[r2SCAN] ordered Ba0.5Sr0.5Pb3 in R3m, (10-11) surface plane: E_surf = 0.41 J/m^2
[r2SCAN] Ti3MoN4 in Pm-3m, (310) surface: E_surf = 1.70 J/m^2
[r2SCAN] Co6AlGe in P4/mmm, (001) surface plane: E_surf = 2.26 J/m^2
[r2SCAN] La2ZnO4 in Pnma, (001) surface plane: E_surf = 0.92 J/m^2
[r2SCAN] Ca3Lu4O9 in R32, (11-26) surface plane (remark: perhaps lowered by a distortion): E_surf = 1.27 J/m^2
[r2SCAN] CaAuIn in Pnma, (210) surface plane: E_surf = 0.74 J/m^2
[r2SCAN] Pr2InH2 in I4/mmm, (116) surface plane: E_surf = 1.05 J/m^2
[r²SCAN+rVV10] BiCuOTe in P4/nmm, (103) surface plane: E_surf = 0.64 J/m^2
[r2SCAN] ZrSi2O6 in C2/c, (100) surface plane: E_surf = 1.04 J/m^2
[r2SCAN] TiP in P63/mmc, (20-21) surface: E_surf = 1.51 J/m^2
[r2SCAN] CuGeAs2 in I-42d, (001) surface plane: E_surf = 0.73 J/m^2
[r2SCAN] Hf3GeO8 in I-42m, (100) surface plane: E_surf = 1.68 J/m^2